Calculated properties

Q: What does rev-vdW-DF2 give for Ge3Pb5C5Sn3 (space group P3m1)?
A: The ΔHf is 0.93 eV atom⁻¹.

Q: What does DFT (LDA) give for BaPbTi2O6 (space group P4/mmm) (remark: doubtful: it includes the strain energy of another functional's geometry)?
A: The ΔHf is -3.04 eV atom⁻¹.

Task: estimate the PBE+D3(BJ) result for AuAgO8Br2 (space group R3m) (remark: doubtful).
Answer: ΔHf 0.43 eV atom⁻¹

Q: What does MACE-MPA-0 (machine-learned potential) give for Nb2IrCo5 (space group Amm2)?
A: The ΔHf is -0.22 eV atom⁻¹.

Q: What does DFT-PBEsol give for Ta2MoGeSi5 (space group Cm)?
A: The ΔHf is -0.48 eV atom⁻¹.

Task: estimate the PBE+U result for LiMn2BiO4 (space group P4/nmm).
Answer: ΔHf -1.80 eV atom⁻¹

Task: estimate the DFT (LDA) result for Hf3ZrO8 (space group Amm2) (remark: doubtful: it includes the strain energy of another functional's geometry).
Answer: ΔHf -3.89 eV atom⁻¹

Task: estimate the DFT-PBEsol result for In6BP5As2 (space group I4mm).
Answer: ΔHf 0.10 eV atom⁻¹

Q: What does SevenNet-0 (machine-learned potential) give for Sn2GeSiO8 (space group I-4)?
A: The ΔHf is -1.81 eV atom⁻¹.

Q: What does DFT-PBEsol give for FeCoPt2 (space group Fm-3m) (remark: not the ground state)?
A: The ΔHf is 0.04 eV atom⁻¹.

Q: What does DFT (LDA) give for SrSnS2 (space group P21/c)?
A: The ΔHf is -1.44 eV atom⁻¹.

Task: estimate the DFT (LDA) result for MnNbS4 (space group Amm2) (remark: doubtful: it includes the strain energy of another functional's geometry).
Answer: ΔHf -0.89 eV atom⁻¹

Q: What does LAK give for B2 MgAg (space group Pm-3m) (remark: doubtful: it includes the strain energy of another functional's geometry)?
A: The ΔHf is -0.08 eV atom⁻¹.
When MgAg (Pm-3m) is measured, the formation enthalpy is -9.2 kcal/mol (298 K).

Task: estimate the DFT (LDA) result for Zr4GaAlC2 (space group P-6m2) (remark: doubtful: it includes the strain energy of another functional's geometry).
Answer: ΔHf -0.75 eV atom⁻¹

Q: What does DFT-PBEsol give for MgAg2SiS4 (space group Aem2)?
A: The ΔHf is -0.66 eV atom⁻¹.

Q: What does rev-vdW-DF2 give for CdGeSe2 (space group I4/mcm)?
A: The ΔHf is -0.10 eV atom⁻¹.